Computed values

* Ba2Ta15O32 (space group No. 148), absolute temperature 300 K: r²SCAN median phonon mean free path for heat conduction 28 nm, median phonon group velocity (heat-carrying modes) 1.9 km s⁻¹, κ-weighted median phonon relaxation time 14 ps
* RbFe2Se3 (space group Cmcm), at 600 K: r2SCAN+rVV10 median phonon mean free path for heat conduction 2.9 nm, median phonon group velocity (heat-carrying modes) 1.4 km s⁻¹, κ-weighted median phonon relaxation time 1.7 ps
* PbAs2O4 (space group No. 14), absolute temperature 300 K: r²SCAN median phonon mean free path for heat conduction 17 nm, median phonon group velocity (heat-carrying modes) 1.3 km s⁻¹, κ-weighted median phonon relaxation time 14 ps
* Hg2SnSe4 (space group I-4), at 300 K: r2SCAN+rVV10 median phonon mean free path for heat conduction 42 nm, median phonon group velocity (heat-carrying modes) 1.4 km s⁻¹, κ-weighted median phonon relaxation time 29 ps
* Ba2Bi2O7 (space group No. 74), absolute temperature 600 K: r²SCAN median phonon mean free path for heat conduction 17 nm, median phonon group velocity (heat-carrying modes) 2.4 km s⁻¹, κ-weighted median phonon relaxation time 6.4 ps
* Ba2CuO3 (space group No. 71), absolute temperature 300 K: r²SCAN median phonon mean free path for heat conduction 28 nm, median phonon group velocity (heat-carrying modes) 2.5 km s⁻¹, κ-weighted median phonon relaxation time 10 ps
* AuCrSe4 (space group No. 10), absolute temperature 300 K: r²SCAN median phonon mean free path for heat conduction 63 nm, median phonon group velocity (heat-carrying modes) 1.8 km s⁻¹, κ-weighted median phonon relaxation time 34 ps
* ScInTe3 (space group Cmc21), at 300 K: r2SCAN+rVV10 median phonon mean free path for heat conduction 53 nm, median phonon group velocity (heat-carrying modes) 1.6 km s⁻¹, κ-weighted median phonon relaxation time 29 ps
* Zn2GeS4 (space group No. 121), absolute temperature 300 K: r²SCAN median phonon mean free path for heat conduction 160 nm, median phonon group velocity (heat-carrying modes) 2.7 km s⁻¹, κ-weighted median phonon relaxation time 50 ps
* CeZnPO (space group No. 166), absolute temperature 300 K: r²SCAN median phonon mean free path for heat conduction 67 nm, median phonon group velocity (heat-carrying modes) 2.7 km s⁻¹, κ-weighted median phonon relaxation time 25 ps
* NiCr2GeO6 (space group R3), at 300 K: r2SCAN+U median phonon mean free path for heat conduction 110 nm, median phonon group velocity (heat-carrying modes) 4.3 km s⁻¹, κ-weighted median phonon relaxation time 21 ps
* ordered RhTeI0.5Br0.5 (space group No. 8), absolute temperature 600 K: r2SCAN+rVV10 median phonon mean free path for heat conduction 19 nm, median phonon group velocity (heat-carrying modes) 1.9 km s⁻¹, κ-weighted median phonon relaxation time 8.6 ps